Calculated properties

When YGa2 (space group P6/mmm) is calculated with DFT (PBEsol), the lowest optical vibration at Γ is 45 cm⁻¹, the highest vibration at Γ, without the longitudinal shift is 274 cm⁻¹ and the frequency of Y in step with its own copies is 117.3 cm⁻¹.
We ran r2SCAN meta-GGA on Ti₄CN₃ (space group No. 166) and found that its lowest optical vibration at Γ is 165 cm⁻¹ and its highest vibration at Γ, without the longitudinal shift is 684 cm⁻¹.
When Al₂Pd (space group No. 225) is calculated with r2SCAN meta-GGA, the lowest optical vibration at Γ is 241 cm⁻¹ and the highest vibration at Γ, without the longitudinal shift is 279 cm⁻¹.
When MgAg₂SiS₄ (space group No. 7) is calculated with r2SCAN+rVV10, the lowest optical vibration at Γ is 32 cm⁻¹, the highest vibration at Γ, with the longitudinal shift is 545 cm⁻¹ and the largest principal static permittivity is 7.64.
When GaLuO₃ (space group No. 185) is calculated with r2SCAN+rVV10, the lowest optical vibration at Γ is 76 cm⁻¹ and the highest vibration at Γ, with the longitudinal shift is 726 cm⁻¹.
When Na2CoGeO4 (space group Pc) is calculated with r2SCAN+U, the lowest optical vibration at Γ is 101 cm⁻¹.
We ran r2SCAN+U on K2V3O8 (space group P4bm) and found that its lowest optical vibration at Γ is 42 cm⁻¹.
When MoO₅P (space group No. 85) is calculated with r2SCAN+U+rVV10, the lowest optical vibration at Γ is 133 cm⁻¹.
When Co₄K₁₀O₉ (space group No. 1) is calculated with r2SCAN+U, the lowest optical vibration at Γ is 44 cm⁻¹.
We ran r2SCAN+rVV10 on sulvanite Cu3NbTe4 (space group P-43m) and found that its lowest optical vibration at Γ is 65 cm⁻¹ and its highest vibration at Γ, with the longitudinal shift is 266 cm⁻¹.
When TaBO₄ (space group No. 141) is calculated with r2SCAN+rVV10, the lowest optical vibration at Γ is 155 cm⁻¹ and the highest vibration at Γ, with the longitudinal shift is 1172 cm⁻¹.
When V₂TiO₄ (space group No. 227) is calculated with r2SCAN+U, the lowest optical vibration at Γ is 182 cm⁻¹.
When Na2Zr(OH)6 (space group P-3) is calculated with r2SCAN+rVV10, the lowest optical vibration at Γ is 117 cm⁻¹, the highest vibration at Γ, with the longitudinal shift is 3712 cm⁻¹ and the static permittivity across the layers is 6.89.
When TaFeMn₂O₆ (space group No. 146) is calculated with r2SCAN+U, the lowest optical vibration at Γ is 130 cm⁻¹.
When Lu₄Ba₃O₉ (space group No. 146) is calculated with r2SCAN+rVV10, the lowest optical vibration at Γ is 36 cm⁻¹ and the highest vibration at Γ, with the longitudinal shift is 697 cm⁻¹.
We ran r2SCAN meta-GGA on La10Sn4O3 (space group I4/mmm) and found that its lowest optical vibration at Γ is 29 cm⁻¹ and its highest vibration at Γ, without the longitudinal shift is 351 cm⁻¹.
When Ni2GeO4 (space group Fd-3m) is calculated with r2SCAN+U, the lowest optical vibration at Γ is 168 cm⁻¹.
We ran r2SCAN+U on VYO₃ (space group No. 62) and found that its lowest optical vibration at Γ is 117 cm⁻¹.
We ran r2SCAN+rVV10 on Ga₂SiS (space group No. 122) and found that its lowest optical vibration at Γ is 84 cm⁻¹, its highest vibration at Γ, with the longitudinal shift is 421 cm⁻¹ and its mean frequency of the polar vibrations is 247 cm⁻¹.
When monoclinic V₂O₃ is calculated with r2SCAN+U, the lowest optical vibration at Γ is 221 cm⁻¹.
We ran r2SCAN+rVV10 on Na2PdP (space group Cmcm) and found that its lowest optical vibration at Γ is 48 cm⁻¹ and its highest vibration at Γ, without the longitudinal shift is 355 cm⁻¹.
When MnTlF₄ (space group No. 15) is calculated with r2SCAN+U, the lowest optical vibration at Γ is 29 cm⁻¹.
When CdCu₂GeSe₂S₂ (space group No. 5) is calculated with r2SCAN+rVV10, the lowest optical vibration at Γ is 51 cm⁻¹ and the highest vibration at Γ, with the longitudinal shift is 374 cm⁻¹.
When Fe-langasite TaFe₃Sr₃Si₂O₁₄ is calculated with r2SCAN+U, the lowest optical vibration at Γ is 48 cm⁻¹.
We ran r2SCAN+U on V₂CoZn₂O₈ (space group No. 64) and found that its lowest optical vibration at Γ is 105 cm⁻¹.
When Ni₂CaGeAs (space group No. 107) is calculated with r2SCAN meta-GGA, the lowest optical vibration at Γ is 69 cm⁻¹ and the highest vibration at Γ, without the longitudinal shift is 252 cm⁻¹.
We ran r2SCAN+rVV10 on MgSiAsP (space group I212121) and found that its lowest optical vibration at Γ is 102 cm⁻¹ and its highest vibration at Γ, with the longitudinal shift is 497 cm⁻¹.
When Hg₂KCl₅ (space group No. 11) is calculated with r2SCAN+rVV10, the lowest optical vibration at Γ is 18 cm⁻¹ and the highest vibration at Γ, with the longitudinal shift is 355 cm⁻¹.
When Mn₃Ni₂O₈ (space group No. 12) is calculated with r2SCAN+U, the lowest optical vibration at Γ is 183 cm⁻¹.
When GaY₃O₆ (space group No. 36) is calculated with r2SCAN+rVV10, the lowest optical vibration at Γ is 94 cm⁻¹ and the highest vibration at Γ, with the longitudinal shift is 700 cm⁻¹.
When Ti₂ErNaO₆ (space group No. 31) is calculated with r2SCAN+rVV10, the lowest optical vibration at Γ is 99 cm⁻¹, the highest vibration at Γ, with the longitudinal shift is 821 cm⁻¹ and the mean frequency of the polar vibrations is 169 cm⁻¹.
When CuBa₂TeO₆ (space group No. 139) is calculated with r2SCAN+U, the lowest optical vibration at Γ is 54 cm⁻¹.